Simulation summary

| formula | space group | system | observed | theory | remark | result |
|---|---|---|---|---|---|---|
| Eu2RuH6 | Fm-3m | - | - | EV93 | - | largest single-site spin moment (m_max) 6.625 Bohr magnetons |
| Sc2Mn2CSi2 | I4/mmm | neutral C vacancy, 35-atom cell, from the pure elements | - | SevenNet-l3i5 (machine-learned potential) | - | defect formation energy 0.16 eV |
| MoPt4 | I4/m | (100) surface plane, 15.5 Å film | - | GAM | doubtful: it includes the strain energy of another functional's geometry | specific surface energy 2.38 J m⁻² |
| Ir3Co4Pt | P4mm | (110) surface plane, 3.7 Å film | - | HSE06 | doubtful: it includes the strain energy of another functional's geometry | specific surface energy 2.30 J m⁻² |
| Sc4AuSeS2 | P2/m | - | - | LDA | - | D(E) averaged from about 0.4 eV below to about 0.4 eV above E_F 0.599 states/eV per atom |
| CaSn2 | - | (10-10) film, about 12 Å thick, with Ge for the outermost Sn | - | LDA | - | theoretical bandgap 0.00 eV |
| Gd2S3-type yttria | - | (001) surface plane, 6.4 Å film | Y2O3 (cubic, Ia-3): mean surface energy 1.66 J/m² (surface enthalpy) | r2SCAN+rVV10 | - | specific surface energy 1.81 J m⁻² |
| CaY2Ag6 | P6/mmm | - | - | PET-OMat-S (machine-learned potential) | - | ΔH_f -0.28 eV per atom |
| RaHfO3 | Pm-3m | Ra_Hf^× defect, 35-atom cell, from the pure elements | - | PBEsol | - | defect formation energy 11.32 eV |
| CrRh2 | Cmcm | (010) surface plane, 13.7 Å film | - | HSE06 | - | WF 4.85 eV |
| iron(III) oxide | R-3c | (10-11) surface plane, 5.8 Å film | Fe2O3 (haematite, R-3c): mean surface energy 1.357 J/m² (surface free energy in vacuo) | r2SCAN | doubtful: it includes the strain energy of another functional's geometry | specific surface energy 1.06 J m⁻² |
| Ti3SiCN | P-3m1 | Ge_C defect, 1 in 8 | - | r2SCAN+rVV10 | - | D(E) averaged from about 0.4 eV below to about 0.4 eV above E_F 0.363 states/eV per atom |
| SrCuCo2F8 | Cmmm | (100) surface plane, 10.2 Å film | - | r2SCAN | - | average nearest-neighbour interatomic distance 2.013 Å; slab thickness between the outermost nuclei 9.395 Å; shortest nearest-neighbor distance 1.866 Å |
| KBiSeTe | R3m | - | - | LDA | - | conduction-band effective mass 0.14 m0 |
| BaH2TeO2F4 | Pmn2_1 | (100) surface plane, 4.1 Å film | - | r2SCAN | - | CBM depth below vacuum 1.44 eV |
| La5InTe4 | I4/m | Se_Te defect, 1 in 16 | - | LDA | - | D(E) averaged from about 0.4 eV below to about 0.4 eV above E_F 0.476 states/eV per atom |
| RbCaSb | P4/nmm | (100) surface, 13.3 Å film | - | LDA | - | CBM depth below vacuum 2.18 eV |
| Pt2GeSi | P2_1/m | Si_Pt^× defect (site 2 of 2), 32-atom cell | - | r2SCAN | - | mean outward relaxation of the nearest neighbours around the defect 0.019 Å; maximum host-atom displacement 0.340 Å |
| K2H2FeOF5 | C2/c | - | - | TM | - | largest single-site spin moment (m_max) 4.173 Bohr magnetons |
| BaInGe | P3m1 | (11-20) surface, 6.8 Å film | - | PET-OMat-S (machine-learned potential) | - | specific surface energy 0.51 J m⁻² |
| indium monotelluride-II | - | Au_In defect, 1 in 16 | - | HSE06 | - | D(E) averaged from about 0.4 eV below to about 0.4 eV above E_F 0.359 states/eV per atom |
| HfNbRh6 | P4/mmm | V_Hf^× defect, 32-atom cell, from the pure elements | - | PET-OMat-S (machine-learned potential) | - | defect formation energy 5.27 eV |
| BaCuSn | P6_3/mmc | V_Ba^× defect, 24-atom cell | - | r2SCAN | - | D(E) averaged from about 0.4 eV below to about 0.4 eV above E_F 0.771 states/eV per atom |
| Hf3Nb3SnSi | R-3 | - | - | PBEsol | - | ΔH_f -0.28 eV per atom |
| Sn2InSbTe5 | P2_1 | Cd_Sb defect, 1 in 4 | - | HSE06 | - | theoretical largest E_g near the Fermi energy 0.908 eV; theoretical gap between the highest occupied and lowest unoccupied levels 0.000 eV |
| nickel metavanadate | C2/c | (001) surface plane, 10.6 Å film | - | r2SCAN | - | E_vac − E_VBM 7.93 eV |
| benitoite-type BaSi4O9 | - | Re_Si defect (4-fold site), 1 in 8 | - | LDA | - | net spin magnetisation per cell 1 Bohr magnetons; largest single-site spin moment (m_max) 0.740 Bohr magnetons |
| Zr4CrZn3 | P4/mmm | (110) surface plane, 11.6 Å film | - | HISS | doubtful: it includes the strain energy of another functional's geometry | specific surface energy 1.16 J m⁻² |
| Zn3SeTe2 | Cc | - | - | LDA | - | reciprocal of the direction-averaged inverse hole effective mass 0.187 m0 |
| ZnHfN2 | I-42d | (110) surface plane, 6.6 Å film | - | r2SCAN | - | specific surface energy 1.82 J m⁻² |
| scandium digermanide | Cmcm | Al_Ge defect (next to 2 Ge and 6 Sc), 1 in 36 | - | r2SCAN+SOC | doubtful: it includes the strain energy of another functional's geometry | substitutional energy 0.47 eV |
| In2Ga3N3As2 | Cm | - | - | r2SCAN+D3(BJ)-ATM | - | ΔH_f -0.21 eV per atom |